OFR2 run on HfO2 [C2/m], (100) surface, 7.7 Å film (remark: doubtful: it includes the strain energy of another functional's geometry) finished: surface energy = 1.2 J/m²